Computed values

Within rev-vdW-DF2//r²SCAN+rVV10, the reaction N-H* + N-Si(NH2)3* → (N)2Si(NH2)2* + NH3 (condensation; following N-H* + SiCl4 → N-SiCl3* + HCl and then N-SiCl3* + NH3 → N-SiCl2(NH2)* + HCl and then N-SiCl2(NH2)* + NH3 → N-SiCl(NH2)2* + HCl and then N-SiCl(NH2)2* + NH3 → N-Si(NH2)3* + HCl; the grafted Si is bonded to one NH of the surface) on β-Si3N4(0001) with 6.0 NH2 and 6.0 NH per nm² (1.50 nm² cell) (remark: not checked against measurements; a higher saddle may lie on the way) is found to have an activation barrier of 2.03 eV.

The etch step (*O)3Si(OCH3) + HF(g) + HF(g) → (*O)2SiF(OCH3) + *OH + HF(g) (HF breaking the Si-O back bond, with a second HF as the proton's relay) on α-cristobalite SiO$_2$(101) with a surface OCH$_3$ density of 4.9 nm⁻² (simulation cell of 1.63 nm²) was studied in HSE06-D3(BJ)//r²SCAN+rVV10 with a ωB97M-V cluster correction (remark: r2SCAN+rVV10 missed its lab check on barriers), where its activation barrier (from the adsorbed state) equals 1.27 eV, its transition-state energy (relative to the separated reactants) equals 0.41 eV and its reverse barrier (from the adsorbed products) equals 0.31 eV.